crystal; system; theory; remark; result
a-Ga-Zn-O (cation ratio Ga:Zn = 1:2); pristine structure from quench run 2; HSE06 ΔSCF on r²SCAN geometries; "such values missed their lab check; a learned potential made the glass"; "change in the mean binding-energy difference O 1s less Ga 2p (relative to crystalline β-Ga2O3) -0.18 eV; change in the mean binding-energy difference O 1s less Zn 2p (relative to crystalline ZnO) -0.34 eV"
Ga2O3 with an amorphous structure; pristine structure from quench run 4; LAK ΔSCF on r²SCAN geometries; "such values missed their lab check; a learned potential made the glass"; change in the mean binding-energy difference O 1s less Ga 2p (relative to crystalline β-Ga2O3) -0.14 eV
a-InGaZnO (In:Ga:Zn = 1:2:1); in the absence of defects; HSE06 ΔSCF on r²SCAN geometries; "such values missed their lab check; a learned potential made the glass"; "change in the mean binding-energy difference O 1s less Ga 2p (relative to crystalline β-Ga2O3, mean over 4 quenched samples) -0.25 eV; change in the mean binding-energy difference O 1s less Ga 2p (relative to crystalline β-Ga2O3, lowest of 4 quenched samples) -0.27 eV; change in the mean binding-energy difference O 1s less Ga 2p (relative to crystalline β-Ga2O3, highest of 4 quenched samples) -0.21 eV; scatter (1σ) of the change in the mean binding-energy difference O 1s less Ga 2p (over 4 quenched samples) 0.03 eV; change in the mean binding-energy difference O 1s less In 3d (relative to crystalline In2O3, mean over 4 quenched samples) 0.12 eV; change in the mean binding-energy difference O 1s less In 3d (relative to crystalline In2O3, lowest of 4 quenched samples) 0.04 eV"
a-Ga-Zn-O (cation ratio Ga:Zn = 2:1); pristine structure from quench run 1; r²SCAN ΔSCF; "such values missed their lab check; a learned potential made the glass"; "change in the mean binding-energy difference O 1s less Ga 2p (relative to crystalline β-Ga2O3) -0.11 eV; change in the mean binding-energy difference O 1s less Zn 2p (relative to crystalline ZnO) -0.08 eV"
a-Ga-Zn-O (cation ratio Ga:Zn = 5:1); pristine structure from quench run 1; r²SCAN ΔSCF; "such values missed their lab check; a learned potential made the glass"; "change in the mean binding-energy difference O 1s less Ga 2p (relative to crystalline β-Ga2O3) -0.13 eV; change in the mean binding-energy difference O 1s less Zn 2p (relative to crystalline ZnO) -0.04 eV"